Calculated properties

Calculations on Ca2Pt2Cd (Immm) with r²SCAN (remark: not checked against measurements) yield a resistivity–mean free path product for transport along a, constant-λ approximation of 11.4 ×10⁻¹⁶ Ω m², a b-axis ρ₀λ figure of merit in the constant-mean-free-path approximation of 14.0 ×10⁻¹⁶ Ω m², a resistivity–mean free path product for transport along c, constant-λ approximation of 21.6 ×10⁻¹⁶ Ω m² and a product of bulk resistivity and electron mean free path, averaged over current directions, with constant mean free path of 14.6 ×10⁻¹⁶ Ω m².
With HISS, we obtain for C on O's site next to interstitial H in alpha-Al2O3 (R-3c) (net spin 1 μB at charge 0 and 0 μB at charge -1) (remark: this method missed its lab check) an acceptor ionization energy (1-/0) of 4.30 eV and a trap depth Ec − Et (1-/0) of 5.14 eV.
With RPBE//rev-vdW-DF2, we obtain for the elementary step CH2N* + * → CH2* + N* on Pt(111) (remark: not checked against measurements) a reaction energy with each species adsorbed separately of 0.23 eV.
Calculations on antimony diffusion via vacancies in tantalum nitride (P-6m2) (at a N lattice site with a paired N vacancy, rich limits bounded by the pure elements or by spontaneously forming vacancies, no competing compounds included) with RPBE on r2SCAN geometries (remark: the same calculation in r2SCAN missed its lab check; a structure wasn't relaxed in its final electronic state; diffusion in real samples may be far faster) yield a Q with thermal equilibrium vacancies (Ta-rich limit) of 6.08 eV and a Q with thermal equilibrium vacancies (N-rich limit) of 7.97 eV.
With HSE06 on r2SCAN geometries, we obtain for InAlP2 (P-4m2) with Se on 6.25% of the P sites (1.4×10²¹ cm⁻³) (ordered alloy, periodic array of neutral dopants, at the undoped r2SCAN lattice, no spin-orbit coupling) (remark: not checked against measurements) an energy shift on doping of the lowest component of the split conduction band minimum of -0.319 eV, a spectral weight of the lowest level of the split conduction band edge of 43 %, a doping-induced energy shift of the second level from the bottom of the split CB edge manifold of 0.033 eV and a spectral weight of the second-lowest sublevel of the split CBM of 51 %.
With r2SCAN+rVV10, we obtain for the reaction Si2H6 → SiH3* + SiH3* (dissociative adsorption) on bare Co(0001) (0.84 nm² cell) a change in the pre-reaction adsorption energy on including ZPE of -0.08 eV and a zero-point energy correction to the reaction energy from the separated reactants to the product of -0.06 eV.
With DD-PBE0 on HSE06 geometries, we obtain for Tc on Mg's site in MgO (Fm-3m) (charge +1, spin 1, about D4h symmetry, nucleus: Mg with 6 O at 2.07 to 2.14 Å, 3.02 Å from the atom with the most spin, mean of 8 alike) a CQ(²⁵Mg) of -1.39 MHz and a net spin within the atom's Voronoi cell of 0.001 electrons.
With r2SCAN+rVV10, we obtain for the band of the Cu-O stretch of O bonded to C and Cu (mixed with the skeletal bend at C bonded to two C and O; one mode per cell) at the reacting site after the step Cu(acac)2 → Cu(acac)* + acac* on clean Ru(0001) surface (1.0 nm² per periodic cell) (remark: not checked against measurements; the product may have lower forms) an integrated IR absorption intensity per cell, polarised along the surface normal of 0.7 km/mol.
With HSE, we obtain for a cobalt atom occupying a tin lattice site in rutile tin dioxide (P42/mnm) (total magnetization (μB): 1 for q = 0, 2 for q = -1, metastable minimum for q = -1) (remark: a lower electronic state was found) an acceptor ionization energy (1-/0) of 1.54 eV and a trap depth Ec − Et (1-/0) of 1.32 eV.
With r2SCAN+rVV10, we obtain for the etch step (*Ge)2(*GeBr)GeBr + H2O(g) → (*Ge)2GeBr(OH) + *GeHBr (H2O breaking the Ge-Ge dimer bond) on Br-terminated Ge(100)-(2×1) (one Br per dimer atom) (A_cell = 1.28 nm²) a newly formed Ge–O bond distance in the product state of 1.78 Å and a newly formed Ge–H bond distance in the product state of 1.52 Å.
Calculations on the aqueous reaction Si(NHSiH3)2F-NHSiH3 + HF + H3PO4 (Si–N cleavage, silicon nitride cluster model) (associative route in 1 M pre-associated etchant with 3 extra explicit solvent waters) with LC-ωPBE-D3(BJ)/SMD//B3LYP-D4 (remark: this method missed its lab check; no saddle was found, so a constrained structure stands in for it) yield a G_rel of the 1st TS (forming Si–F bond, 25 °C, zero at separated reactants) of 37.8 kJ mol⁻¹.
With r2SCAN with half a core hole, we obtain for an O atom (of a hydroxyl; neighbours Zn at 2.06 Å (which has 4 O), In at 2.23 Å (6 O), In at 2.31 Å (6 O); H at 0.980 Å; 0.98 Å from the defect) at interstitial H (charge +1; as a hydroxyl; nearest metals In at 2.6 Å, Zn at 2.6 Å, In at 2.7 Å, In at 3.1 Å and In at 3.2 Å) in amorphous indium zinc oxide with an atomic In:Zn ratio of 2:1 (1 eV broadening, energies calibrated against the measured ZnO peak) (remark: such values missed their lab check; a learned potential made the glass; includes a lasting rearrangement of the glass) an O K-edge absorption onset at a cross section of 0.25 Mb of 533.51 eV, an O K-edge XAS centroid (528–548 eV) of 540.03 eV and an energy of the absorption maximum in the single-peaked O K-edge spectrum of 539.0 eV.
Calculations on an In atom (bonded to 5 O; 2.85 Å from the defect) at an O vacancy holding one H (charge -1; as H on metal; the missing O was bonded to 4 In; nearest metals In at 1.7 Å, In at 2.4 Å, In at 2.4 Å, In at 2.8 Å and Zn at 3.4 Å) in amorphous indium zinc oxide with an atomic In:Zn ratio of 5:1 with LAK on r2SCAN geometries (remark: such values missed their lab check, which had only other elements; a learned potential made the glass; metals trap two of the electrons, and in HSE06 such forms are almost never as stable as charge +1) yield a ¹¹⁵In quadrupole coupling C_Q (eQV_zz/h) of -313 MHz.
With PW6B95-D3(BJ) on a saddle from the learned potential OrbMol-v2, we obtain for the bimolecular gas-phase exchange MoO2F2 + TiCl4 → MoO2ClF + TiCl3F (remark: not checked against measurements; DFT didn't confirm this saddle) an electronic energy of the transition state for step 1 of 2 on the singlet pathway relative to the separated reactants of -18.8 kJ mol⁻¹.
Calculations on a chromium atom occupying a gallium lattice site in ordered Ga0.25Al0.75P (P-43m) (chemically ordered alloy) with r2SCAN with HSE06 band edges (remark: less sure for a partly filled d or f shell; a charge may not be stable; this method missed its lab check) yield a trap level Et − Ev (2-/1-) of 2.23 eV and a trap depth Ec − Et (2-/1-) of 0.08 eV.
With RPBE//rev-vdW-DF2, we obtain for the reaction Hf(cyclo[CCHCHCHCH])(CH3)2(Cp)* → Hf(CH3)2(Cp)* + cyclo[CCHCHCHCH]* on Hf/N-terminated HfN(100) (remark: a much lower path may exist) an Ea from the adsorbed reactant of 1.93 eV.